First-principles data

[r2SCAN+U] AgNi₂IrO₆ (R3): formation energy = -0.8 eV per atom
[r2SCAN meta-GGA] RaTl₃ (P6₃/mmc): mean Bader charge (Ra) = 1.27 e, mean Bader charge (Tl) = -0.42 e
[r2SCAN meta-GGA] Ni₈Ir₂Zn (C2/m): plasma frequency = 3.47 eV, rms Fermi velocity = 2.31 ×10⁵ m/s, resistivity times mean free path = 12.1 ×10⁻¹⁶ Ω m², lowest plasma frequency = 3.05 eV, highest plasma frequency = 3.71 eV, resistivity times mean free path along best axis = 10.1 ×10⁻¹⁶ Ω m²
[r2SCAN meta-GGA] Ba₃CaSb₂O₉ (P-3m1): field gradient Vzz (Ca) = -1.39 ×10²¹ V/m², field gradient's asymmetry (Ca) = 0.00, quadrupole coupling size (Ca) = 1.37 MHz, highest NQR line (Ca) = 0.294 MHz, field gradient Vzz (Sb) = 6.94 ×10²¹ V/m², field gradient's asymmetry (Sb) = 0.00